{"formula": "Ag4In2Ga5", "sg": "Immm", "xc": "r²SCAN", "plasma energy [eV]": 5.67, "root mean square (RMS) electron velocity on the Fermi surface [×10⁵ m/s]": 9.02, "product of resistivity and mean free path [×10⁻¹⁶ Ω m²]": 14.7, "minimum plasma frequency [eV]": 5.33, "maximum plasma energy ħω_p [eV]": 5.86, "figure of merit ρλ along the optimal transport axis [×10⁻¹⁶ Ω m²]": 14.1}
{"formula": "FeNi2ZnN", "sg": "P4/mmm, no. 123", "xc": "r²SCAN", "formation energy [eV/atom]": -0.16}
{"formula": "LiY2AgTe4", "sg": "P2/m, no. 10", "xc": "r2SCAN+rVV10", "Ag 4d orbital occupancy per atom": 9.9, "mean energy of the filled silver 4d states measured from the valence band edge [eV]": -3.61, "Y 4d orbital occupancy per atom": 1.8, "Te 5s orbital occupancy per atom": 1.7, "mean energy of the filled tellurium 5s states measured from the valence band edge [eV]": -10.68, "Te 5p orbital occupancy per atom": 4.8}
{"formula": "LaNiO3", "sg": "I4/mcm, no. 140", "xc": "r2SCAN+U", "Ni magnetic moment [μB]": 1.19}